Calculated properties

| compound | symmetry | case | functional | remark | result |
|---|---|---|---|---|---|
| amorphous-phase In2O3 | - | H atom (neighbours In at 1.85 Å (which has 5 O), In at 1.89 Å (4 O); nearest O at 2.66 and 2.80 Å) at an O vacancy holding one H (charge +1; as H on metal; the missing O was bonded to 3 In; nearest metals In at 1.6 Å, In at 2.2 Å, In at 2.4 Å, In at 3.1 Å and In at 3.8 Å) | HSE06 on r2SCAN geometries | such values missed their lab check, which had only other elements; a learned potential made the glass; includes a lasting rearrangement of the glass | C_Q(²H) 0.065 MHz; electric field gradient asymmetry parameter 0.33 |
| (0001) surface of GaN, three quarters of its topmost gallium atoms capped by OH and the remainder by H2O, after exchanging 5.7 OH per square nanometer for fluorine | - | in-plane supercell area: 1.05 nm2 | HSE06//r2SCAN+rVV10 | the polar slab has an unscreened field; the starting surface has a lower form | vacuum level shift relative to the unmodified surface, referenced to the electrostatic potential deep in the slab 1.08 eV |
| SiClN(CH3)2* → N(CH3)2* + SiCl* on the Si-terminated C49-TiSi2(021) surface (a < c < b) | - | - | rev-vdW-DF2 | not checked against measurements | ΔE of reaction with adsorbates at infinite separation -0.41 eV |
| few-layer WSe2 (N = 3) in the AbA CaC AbA configuration | - | stacking listed bottom to top, anions in uppercase, symmetric dual-gate doping, electronic temperature 300 K, fixed atomic positions | rev-vdW-DF2 with spin-orbit coupling | not checked against measurements | fraction of carriers in layer 1 from the bottom at an electron density of 1×10¹³ cm⁻² 0.24; fraction of carriers in layer 2 from the bottom at an electron density of 1×10¹³ cm⁻² 0.52; fraction of carriers in layer 3 from the bottom at an electron density of 1×10¹³ cm⁻² 0.24; fraction of carriers in layer 1 from the bottom at an electron density of 3×10¹³ cm⁻² 0.27; fraction of carriers in layer 2 from the bottom at an electron density of 3×10¹³ cm⁻² 0.46; fraction of carriers in layer 3 from the bottom at an electron density of 3×10¹³ cm⁻² 0.27 |
| subsurface N_i in TaSi2(10-12) (Si termination) | - | N areal density 1.0 nm⁻², energetically preferred site in the top 2.15 Å of the solid | BEEF-vdW on rescaled rev-vdW-DF2 geometries | the same calculation in rev-vdW-DF2 missed its lab check on pure metals | E_abs(N) vs. NH3(g) − 3/2 H2(g) (exothermic if < 0) 1.39 eV; energy with respect to surface-adsorbed N 1.79 eV |
| the gas-phase reaction BF3(thf) → BF3 + THF | - | thf: tetrahydrofuran | a collision-limit estimate on ωB97M(2)//PBE0-D3(BJ) | not checked against measurements | log10 of the upper limit to the high-pressure-limit rate constant (s⁻¹) at 200 °C 10.6; log10 of the upper limit to the high-pressure-limit rate constant (s⁻¹) at 300 °C 11.9; log10 of the upper limit to the high-pressure-limit rate constant (s⁻¹) at 400 °C 12.8 |
| HfZrO4 | Pc | W on Hf's site next to a vacancy of Zr, an ordered alloy, in its lowest form at each charge | DFT-r2SCAN | not checked against measurements | ΔV_rel (q = -3, E_F = E_V) 5.4 Å3; relaxation volume ΔV_rel of the -3 charge state, Fermi energy at the conduction band edge -0.8 Å3 |
| gas-phase dissociative electron attachment e⁻ + Ni(MeCp)H → Ni(MeCp) + H⁻ | - | - | r2SCAN-D4//ωB97X-D3(BJ) | not checked against measurements | thermochemical reaction threshold ΔE(0 K) 2.53 eV |
| gaseous SiH3(CH2SiMe3) | - | name: (trimethylsilylmethyl)silane | ωB97X-D3(BJ) | - | center–ligand internuclear distance R(Si–H) 1.489 Å; center–ligand internuclear distance R(Si–C) 1.862 Å; smallest C-Si-H angle (at the central atom) 111 degrees; largest C-Si-H angle (at the central atom) 112 degrees; H-Si-H angle (at the central atom) 108 degrees |
| RhSi | P213 | Si vacancy | r2SCAN + defect scattering theory | not checked against measurements; only the initial slope, as a whole at.% may add far less; may not be converged with the cell's size | residual resistivity per atomic percent in the dilute limit 568 μΩ cm per at.% |
| amorphous HfO2 with 6.7 OH per nm² | - | dicarbonyl(cyclopentadienyl)(ethyl)ruthenium adsorbed, 1.19 nm² cell | transition-state theory on ωB97M-V//r2SCAN+rVV10 | not checked against measurements; one patch of a glass that a learned potential made | Arrhenius parameter E_a of molecular desorption at 250 °C 0.99 eV; common logarithm of k_des in s⁻¹ for the molecularly adsorbed species leaving intact at 150 °C 6.4; common logarithm of k_des in s⁻¹ for the molecularly adsorbed species leaving intact at 250 °C 8.7; common logarithm of k_des in s⁻¹ for the molecularly adsorbed species leaving intact at 350 °C 10.2; common logarithm of k_des in s⁻¹ for the molecularly adsorbed species leaving intact at 450 °C 11.3 |
| O_W defect 3.1 Å below the W(100) surface | - | O moves off-site on relaxation | BEEF-vdW on rescaled rev-vdW-DF2 geometries | the same calculation in rev-vdW-DF2 missed its lab check on pure metals | formation energy of substitutional O on the W site relative to H2O(g) − H2(g) and W(s) 3.28 eV; energy of segregation from the corresponding site 4.6 Å deep to this site (negative if favorable) -0.40 eV |
| the aqueous cleavage of the W-O bond of WO2(OH)-OWO2OH (a cluster model of WO3) by OH⁻ | - | no further explicit waters, etchant at 1 mol/L, hydrolysis | ωB97M-V/SMD//B3LYP-D4 | this method missed its lab check; includes the metal's uptake of water; the metal may hold too few waters; with so few waters the separated reactants lie too high, so the etchant seems too reactive; forms with a further bridge, which can be much lower, were left out | G_rel of the reactant complex (RC) at 25 °C, with the infinitely separated reactants set to zero -138.5 kJ mol⁻¹; ΔG‡ (W–O cleavage, 25 °C, vs. separated reactants) -122.2 kJ mol⁻¹; ΔG_PC relative to isolated reactants (T = 25 °C) -123.9 kJ mol⁻¹ |
| gaseous MnCpF | - | name: (cyclopentadienyl)fluoromanganese | ωB97X-D3(BJ) | - | Mn partial atomic charge (Hirshfeld) 0.52 e; total Hirshfeld charge of the cyclopentadienyl group -0.15 e; F partial atomic charge (Hirshfeld) -0.37 e; Hirshfeld spin density on Mn 4.60; Hirshfeld spin population ρ_s(Cp) 0.27; Hirshfeld spin density on F 0.12 |
| trimolybdenum silicide | Pm-3n | Mo-site P (PMo) | LAK + defect scattering theory | not checked against measurements | residual resistivity per atomic percent in the dilute limit 14.7 μΩ cm per at.% |
| reaction Rh(chd)* + O* → Rh* + cyclo[CH(O)CH2CH2CHCHCH]* on Rh(111) | - | chd: 1,3-cyclohexadiene | RPBE//rev-vdW-DF2 | this method puts whole depositions too far uphill | ΔE of reaction with adsorbates at infinite separation 1.24 eV |
| bare TiN(100) | - | reaction WF6 → WF5* + F* at a full inhibitor layer of bis(dimethylamino)dimethylsilane (bound by SiMe2(NMe2)2 → SiC4H12N* + C2H6N*; 1.1 per nm²), 1.78 nm² cell, gas at 10 Pa | transition-state theory on r2SCAN+rVV10 | not checked against measurements; with estimated vibrations | log10(net TOF / s⁻¹) at 250 °C, without competing reactions 4.1; log10(net TOF / s⁻¹) at 400 °C, without competing reactions 4.1; log10(net TOF / s⁻¹) at 550 °C, without competing reactions 4.0 |
| gas-phase reaction W(CF3)F5 → WF5 + CF3 | - | - | ωB97M(2)//PBE0-D3(BJ) | - | bond dissociation enthalpy at 298 K 173.4 kJ mol⁻¹ |
| surface reaction C2H5_ads → C2H4_ads + H_ads on Ti5Si3(0001), Si/Ti termination | - | - | rev-vdW-DF2 | not checked against measurements; the program warned about an electronic state | ΔE of reaction with adsorbates at infinite separation -0.72 eV |
| B-for-Si substitution at the (103)[010] symmetric tilt grain boundary in MoSi2 with the C11b structure | - | Γ = 1/0.99 atoms/nm² | DFT-PBEsol | not checked against measurements | free-surface minus interface segregation energy per solute atom (Rice-Wang, negative = embrittling), with the most stable site on either fracture surface -0.03 eV |
| zinc-blende gallium arsenide | F-43m | diffusion of interstitial Ti, path: the lowest for long-range travel, charge +1 | DFT-r2SCAN | this method missed its lab check | lowest eigenvalue of the saddle-point elastic dipole tensor relative to the orientation-averaged ground state (positive for lattice expansion) 2.7 eV; intermediate principal value of the saddle-point elastic dipole tensor relative to the orientation-averaged ground state (positive = expansive) 5.7 eV; maximum eigenvalue of the elastic dipole difference P_saddle − ⟨P_gs⟩, with ⟨ ⟩ the average over orientations (positive = expansive) 7.8 eV |
| tungsten carbide | P-6m2 | dissolved Ni, chemical potentials bounded by the elemental phases or spontaneous vacancy formation, competing compounds not considered | DFT-r2SCAN | this method missed its lab check | equilibrium E_a for W-vacancy-assisted diffusion from the ground-state site, W-rich 9.33 eV; equilibrium activation energy Q for diffusion via C vacancies in the W-rich limit, measured from its lowest-energy site 6.31 eV; equilibrium activation energy Q for diffusion via W vacancies in the C-rich limit, measured from its lowest-energy site 8.87 eV; equilibrium E_a for C-vacancy-assisted diffusion from the ground-state site, C-rich 7.69 eV |
| elementary step NHN* + * → NH* + N* on Ir(111) | - | - | optB88-vdW//rev-vdW-DF2 | not checked against measurements | ΔE of reaction with adsorbates at infinite separation -1.17 eV |
| monoclinic P21/c Hf0.5Zr0.5O2 with 12.5% cation-site Al doping and 3.12% of O sites vacant for charge compensation | - | in-plane cell vectors of the polar phase's (111) plane scaled by 0% biaxial strain, own orientation of lowest energy, one special quasi-random Hf14Zr14Al4O62 cell | HSE06 on r2SCAN+rVV10 geometries | not checked against measurements; the monoclinic phase is strongly distorted | calculated band gap (counting any defect levels) 5.20 eV |
| I⁻ production by DEA to gas-phase SiCl3I with SiCl3 as the neutral fragment | - | - | PBE0-D3(BJ)//ωB97X-D3(BJ) | not checked against measurements | thermochemical reaction threshold ΔE(0 K) 0.08 eV |
| amorphous Si3N4 with 4.3 NH2 and 4.3 NH per nm² | - | reaction N-H* + Ru(tmm)(CO)3 → N-Ru(CO)3(tmm·H)* (Ru(tmm)(CO)3 = tricarbonyl(trimethylenemethane)ruthenium) at a full inhibitor layer of butanoic acid (bound by nPrCOOH + NH2* → C4H7O2* + NH3; 4.3 per nm²), less one molecule per cell,, 1.16 nm² cell | r2SCAN+rVV10 | not checked against measurements; its edge-sharing tetrahedra may be unusually reactive; one patch of a glass that a learned potential made; the slab has a lower form | energy of the adsorbed products relative to the separated reactants 1.30 eV |
| non-crystalline In-Zn oxide of metal composition In:Zn = 1:5 | - | O atom (bonded to 1 In and 3 Zn at 2.01 to 2.10 Å), non-defective cell, melt-quench realization 2 | HSE06 on r2SCAN geometries | such values missed their lab check; a learned potential made the glass | ¹⁷O C_Q 3.35 MHz |
| the aqueous cleavage of the Si-O bond of Si(OSi(OH)3)(OH)2-OSi(OH)3 (a cluster model of SiO2) by HF2⁻ | - | 3 further explicit waters, etchant at 1 mol/L, associative path | PBE0-D3(BJ)/SMD//B3LYP-D4 | this method missed its lab check | G_rel of the reactant complex (RC) at 25 °C, with the infinitely separated reactants set to zero -18.5 kJ mol⁻¹; ΔG‡(TS1) vs. separated reactants (Si–F formation + H transfer, 25 °C) 29.6 kJ mol⁻¹; free energy of intermediate 1 (adduct) at 25 °C with respect to the separated reactants 18.0 kJ mol⁻¹; relative Gibbs energy of the adduct INT2 (25 °C, separated reactants as zero) 24.9 kJ mol⁻¹; ΔG‡ for Si-O bond cleavage via TS3 measured from the separated reactants at 25 °C 30.6 kJ mol⁻¹; ΔG_PC relative to isolated reactants (T = 25 °C) -15.6 kJ mol⁻¹ |
| gas-phase protolysis Mo(CH2CHCH2)Cp(CO)2 + HCl → MoCpCl(CO)2 + CH3CHCH2 | - | - | PBE0-D3(BJ)//ωB97X-D3(BJ) | the same calculation in ωB97M-V missed its lab check on transition metals' reaction enthalpies | enthalpy change from reactants to products at 298 K 26.5 kJ mol⁻¹ |
| reaction step from N(CH3)2* and HCOOH* to HN(CH3)2* and HCOO* on the Mo(110) facet | - | - | harmonic transition-state theory on rev-vdW-DF2 | this method missed its lab check on barriers | base-10 logarithm of the per-site forward rate constant in s⁻¹ at 200 °C and unit coverages 5.9; base-10 logarithm of the per-site forward rate constant in s⁻¹ at 300 °C and unit coverages 7.2; base-10 logarithm of the per-site forward rate constant in s⁻¹ at 400 °C and unit coverages 8.1; log10 of the reverse rate constant in s⁻¹ at 300 °C, per site at unit coverages 4.0 |
| the gas-phase abstraction GeCl4 + H → GeCl3 + HCl | - | - | transition-state theory with Eckart tunneling on PBE0-D3(BJ)//ωB97X-D3(BJ) | - | log10 k at 100 °C (high-pressure limit, k in cm³ molecule⁻¹ s⁻¹) -13.5; log10 k at 200 °C (high-pressure limit, k in cm³ molecule⁻¹ s⁻¹) -12.8; log10 k at 300 °C (high-pressure limit, k in cm³ molecule⁻¹ s⁻¹) -12.3; log10 k at 400 °C (high-pressure limit, k in cm³ molecule⁻¹ s⁻¹) -11.9 |
| NiCp2 adsorbed on fluorinated α-Al2O3(0001), with 15.3 bridging F per nm² | - | 0.73 intact molecules per nm² | ωB97M-V//r2SCAN+rVV10 | not checked against measurements | ΔE_ads (negative means binding) -0.45 eV |